Simulation summary

- clean W(110), surface W atom (bonded to 10 W, and to In of the adsorbate; level with the adsorbate-free surface's top heavy atom; one of 3 alike) beside the adsorbed product of the step InMe3 → InMe2* + Me*, adsorbate coverage of 0.88 per nm²: r2SCAN ΔSCF on r2SCAN+rVV10 geometries (remark: its lab check passed, but had no case like this; the product may have lower forms) W 4f7/2 core-level binding energy (CLBE, Fermi-level reference, aligned to one measured peak) 31.16 eV, W 4f7/2 relative binding energy (substrate line set to zero) -0.23 eV, initial-state contribution to the W 4f7/2 core-level shift relative to the substrate peak -0.08 eV, screening component of the substrate-referenced tungsten 4f7/2 binding-energy shift -0.15 eV